Computed values

formula, case, theory, remark, result
supported Co cluster of 3 atoms on α-SiO2(101) (cristobalite) with 4.9 single SiOH/nm², "lowest-lying isomer found, unreacted with the support", rev-vdW-DF2, the same calculation in r2SCAN+rVV10 missed its lab check; may include a change of the surface itself; rests on an intact structure that is metastable against reacting with the surface, "energy released per atom when isolated adatoms aggregate into the cluster (positive if exothermic) 1.59 eV; detachment energy of one atom to an isolated adatom 2.25 eV; E_form per atom (vs. bulk metal) 2.94 eV; E_bind per atom, free-atom reference (positive = stable) 2.23 eV"
2-atom Mg cluster on bare β-Si3N4(0001), "lowest-lying isomer found, unreacted with the support", r2SCAN+rVV10, "this method missed its lab check; the intact adatom is only metastable; the surface is metastable, as it has a lower form", energy released per atom when isolated adatoms aggregate into the cluster (positive if exothermic) -0.12 eV; detachment energy of one atom to an isolated adatom -0.23 eV
"a 4-atom Zn cluster on bare θ-TaN(0001), ending in Ta", "lowest form found, unreacted with the surface", GGA-PBEsol, "the same calculation in r2SCAN+rVV10 missed its lab check; a larger cell may hold a lower, longer shape", "energy released per atom when isolated adatoms aggregate into the cluster (positive if exothermic) 0.00 eV; detachment energy of one atom to an isolated adatom 0.02 eV; E_form per atom (vs. bulk metal) -0.49 eV; E_bind per atom, free-atom reference (positive = stable) 2.07 eV; fragmentation energy into adsorbed clusters of 2 and 2 atoms 0.10 eV"
Mn_n cluster (n = 2) on a 4H-SiC(0001) slab with all top Si atoms singly H-terminated, "most stable isomer identified, with any surface reaction", rev-vdW-DF2, "the same calculation in r2SCAN+rVV10 missed its lab check; it reacts with the surface, and a lower structure may well be missing", "energy released per atom when isolated adatoms aggregate into the cluster (positive if exothermic) 0.72 eV; E_bind per atom, free-atom reference (positive = stable) 1.48 eV"
"a 2-atom Fe cluster on hydroxylated monoclinic HfO2(-111), with 2.3 terminal OH and 2.3 bridging OH per nm²", "lowest form found, unreacted with the surface", HSE06+D3(BJ)//r2SCAN+rVV10, the same calculation in r2SCAN+rVV10 missed its lab check, "energy released per atom when isolated adatoms aggregate into the cluster (positive if exothermic) 0.24 eV; detachment energy of one atom to an isolated adatom 0.48 eV; E_bind per atom, free-atom reference (positive = stable) 1.86 eV"
Co_3 cluster on the clean m-ZrO2(-111) surface, "lowest-lying isomer found, unreacted with the support", r2SCAN+rVV10, this method missed its lab check; rests on an intact structure that is metastable against reacting with the surface, energy released per atom when isolated adatoms aggregate into the cluster (positive if exothermic) 0.92 eV; detachment energy of one atom to an isolated adatom 1.40 eV
6-atom Pt cluster on the bare RuO2(110) surface, "lowest-lying isomer found, unreacted with the support", r2SCAN+rVV10, this method missed its lab check; the slab's magnetism may be an artefact, "energy released per atom when isolated adatoms aggregate into the cluster (positive if exothermic) 1.41 eV; detachment energy of one atom to an isolated adatom 1.55 eV; E_form per atom (vs. bulk metal) 1.23 eV; E_bind per atom, free-atom reference (positive = stable) 4.88 eV; fragmentation energy into adsorbed clusters of 4 and 2 atoms 2.55 eV; fragmentation energy into adsorbed clusters of 3 and 3 atoms 2.83 eV"
3-atom Mg cluster on the bare GaAs(110) surface, "lowest-lying isomer found, unreacted with the support", rev-vdW-DF2, the same calculation in r2SCAN+rVV10 missed its lab check; may include a change of the surface itself; the flat form isn't level, "energy released per atom when isolated adatoms aggregate into the cluster (positive if exothermic) 0.00 eV; detachment energy of one atom to an isolated adatom 0.33 eV; E_form per atom (vs. bulk metal) 0.08 eV; E_bind per atom, free-atom reference (positive = stable) 1.29 eV"
Cu_6 cluster on the clean m-WO3(001) surface, "lowest-lying isomer found, unreacted with the support", r2SCAN+rVV10, this method missed its lab check, "energy released per atom when isolated adatoms aggregate into the cluster (positive if exothermic) -0.30 eV; detachment energy of one atom to an isolated adatom 0.19 eV; E_form per atom (vs. bulk metal) 0.94 eV; E_bind per atom, free-atom reference (positive = stable) 3.20 eV; fragmentation energy into adsorbed clusters of 4 and 2 atoms 0.33 eV; fragmentation energy into adsorbed clusters of 3 and 3 atoms 0.35 eV"
5-atom Mn cluster on bare β-Mo2N(001), "lowest-lying isomer found, unreacted with the support", RPBE, the same calculation in r2SCAN+rVV10 missed its lab check; rests on an intact structure that is metastable against reacting with the surface, "energy released per atom when isolated adatoms aggregate into the cluster (positive if exothermic) 0.41 eV; detachment energy of one atom to an isolated adatom 0.75 eV; E_bind per atom, free-atom reference (positive = stable) 2.67 eV; fragmentation energy into adsorbed clusters of 3 and 2 atoms 1.11 eV"
adsorbed Sb6 cluster on the basal plane of monolayer 1T-SnS2, "lowest-lying isomer found, unreacted with the support", GGA-PBEsol, the same calculation in r2SCAN+rVV10 missed its lab check; a cluster changed between flat and heaped in this method; the flat form isn't level, "energy released per atom when isolated adatoms aggregate into the cluster (positive if exothermic) 1.15 eV; detachment energy of one atom to an isolated adatom 1.23 eV; E_bind per atom, free-atom reference (positive = stable) 2.70 eV; fragmentation energy into adsorbed clusters of 4 and 2 atoms 1.35 eV; fragmentation energy into adsorbed clusters of 3 and 3 atoms 1.38 eV"
Ir_3 supported on the 0.5 ML (2×1) phase of O chemisorbed in the threefold hollows of W(110), "most stable isomer identified, with any surface reaction", GGA-PBEsol, "the same calculation in r2SCAN+rVV10 missed its lab check; may include a change of the surface itself; it reacts with the surface, and a lower structure may well be missing", energy released per atom when isolated adatoms aggregate into the cluster (positive if exothermic) 0.15 eV